Computed values

Task: estimate the r2SCAN with HSE06 band edges result for the hydrogen interstitial (H_i) in K2NiF4-type Ca2GeO4 (space group #139).
Answer: (+/−) CTL above the VBM 3.47 eV and (+/−) CTL below the CBM 1.61 eV

Q: What does DFT (r2SCAN) give for one copper and one iron atom with their lattice sites swapped in CuFeIn2Rh4 (space group #123) (charge: 0)?
A: The site-exchange energy for two neighboring atoms is 0.01 eV.

Task: estimate the DFT (r2SCAN) result for a neutral O vacancy in InNbTeO5(TeO3) (space group Pca21) (site 4a at 0.19 0.16 0.99, O-rich).
Answer: defect formation energy 3.22 eV

Q: What does r2SCAN+rVV10 with HSE06 band edges give for a vacancy on the tellurium sublattice (V_Te) in InSiTe3 (space group #12) (atomic position 4i: 0.25, 0, 0.26)?
A: The (2+/+) CTL above the VBM is 0.30 eV, the (2+/+) CTL below the CBM is 0.80 eV, the (+/0) CTL above the VBM is 0.31 eV and the (+/0) CTL below the CBM is 0.79 eV.

Task: estimate the DFT (r2SCAN) result for a random alloy of Ba3Ta1.25Nb3.75O15 (space group P4/mbm).
Answer: avg. NN spacing (Ta–O) 1.99 Å and avg. NN spacing (Nb–O) 2.00 Å

Task: estimate the r2SCAN with HSE06 band edges result for substitutional promethium on the mercury site (Pm_Hg) in Cu2GeHgS2Se2 (space group #5) (growth conditions most conducive to defect formation).
Answer: energy of defect formation with the Fermi level at the gap centre 1.21 eV

Q: What does r2SCAN with HSE06 band edges give for Te on Bi's site in Y3BiO3 (space group C2/m)?
A: The (+/−) CTL above the VBM is 0.28 eV and the (+/−) CTL below the CBM is 0.43 eV.

Task: estimate the hybrid DFT (HSE06) result for substitutional tin on the hafnium site next to substitutional nitrogen on the oxygen site (Sn_Hf–N_O) in monoclinic HfO2 (remark: some electrons of N_O–Sn_Hf(-3) may be the host's own).
Answer: metastable (2−/3−) CTL above the VBM 4.83 eV and metastable (2−/3−) CTL below the CBM 0.86 eV

Task: estimate the hybrid DFT (HSE06) result for a fluorine-on-antimony antisite (F_Sb) in FMgSbSr (space group #129).
Answer: (2+/+) CTL above the VBM 0.78 eV, (2+/+) CTL below the CBM 0.91 eV, (+/0) CTL above the VBM 0.91 eV and (+/0) CTL below the CBM 0.77 eV

Task: estimate the r2SCAN with HSE06 band edges result for interstitial copper (Cu_i) in CuErS2 (space group #62) (growth conditions most conducive to defect formation) (remark: further charges may be stable).
Answer: energy of defect formation with the Fermi level at the gap centre 0.69 eV

Task: estimate the hybrid DFT (HSE06) result for the (1 0 -2) surface plane of LuO9Ta3 (space group #11) (top layer 2 O, then 2 O and O, from the bulk band edges).
Answer: E_vac − E_CBM 3.74 eV

Q: What does DFT (r2SCAN) give for the (110) surface of Zr2FePdBi2 (space group I-42d) (ending in Zr2FePdBi2 over Zr2FePdBi2)?
A: The shift of the outer Zr atoms toward the vacuum, relative to the slab midplane is -0.18 Å, the shift of the outer Bi atoms toward the vacuum, relative to the slab midplane is 0.27 Å, the shift of the outer Pd atoms toward the vacuum, relative to the slab midplane is -0.07 Å and the shift of the outer Fe atoms toward the vacuum, relative to the slab midplane is -0.25 Å.